Calculated properties

trigonal BiSeI (space group P3m1, no. 156)
functional: a fit to the RPA's screening (on r²SCAN's bands)
range-separation parameter: 1.17 Å⁻¹

monoclinic SrP4O11 (space group P2, no. 3)
functional: r2SCAN meta-GGA
V/N: 13.2 Å³/atom

rhombohedral Cs2Ni2Te3O9 (space group R3m, no. 160)
functional: r²SCAN+U
crystallographic density Dx: 5.41 g/cm3
decomposition energy (negative if stable): 34 meV atom⁻¹

cubic Li-Pd compound LiPd3 (space group Pm-3m, no. 221)
functional: DFT (PBE)
V/N: 14.6 Å³/atom

tetragonal beryllium cobalt chloride BeCoCl4 (space group I-4, no. 82)
functional: r²SCAN+U
remark: the magnetic order is undecided
maximum atomic magnetic moment μ_max: 2.60 μ_B
magnetic polarization J: 0.25 T
ferromagnetic stabilization energy relative to the lowest competing magnetic order: 0.0 meV per magnetic atom

hexagonal Hf-Ni-Ir-Al compound Hf3NiIr2Al3 (space group P-62m, no. 189)
functional: r2SCAN meta-GGA
crystallographic density Dx: 11.90 g/cm3
cohesive energy per atom: 6.32 eV atom⁻¹
total DOS at the Fermi energy: 0.304 per eV per atom

tetragonal ZrSiSe (space group P4/nmm, no. 129)
functional: r2SCAN meta-GGA
modulus of rigidity: 57 GPa
elastic modulus: 135 GPa

cubic samarium bismuth nitride Sm3BiN (space group Pm-3m, no. 221)
functional: DFT (PBEsol)
crystallographic density Dx: 9.58 g/cm3
total DOS at the Fermi energy: 0.68 per eV per atom

orthorhombic calcium niobium fluoride CaNbF7 (space group Pmmn, no. 59)
functional: HSE06 hybrid DFT
magnetic moment: 0.00 μ_B/atom

hexagonal ordered Na2.5Li0.5Sb (space group P-6m2, no. 187), gap: HSE06, wavelength: 808, thickness: 500
functional: r²SCAN with independent particles and HSE06's gap, where absorption reaches 1 per μm
E(α = 1 μm⁻¹): 1.27 eV

YZr3S6 (space group P6322)
functional: DFT (PBE)
ΔEf: -1.72 eV atom⁻¹

monoclinic Fe2BaO2Se2 (space group C2/m, no. 12)
functional: HSE06 hybrid DFT
computed Eg^dir: 2.65 eV